According to r2SCAN, F_i at the tetragonal MoSi2(110)/N-terminated WC-type TaN(0001) coincidence-lattice interface (most stable site, solute coverage 1 atom per 0.71 nm², 4:9 coincidence cell, 0.1° rotation, TaN strained 2.8% and 2.5%) (remark: an idealized interface, with no sites tried inside the TaN) has a nearest Si neighbour distance from the F solute of 1.64 Å, a QTAIM charge of the F solute of -0.92 e and a Voronoi volume of the F solute of 14.4 Å³.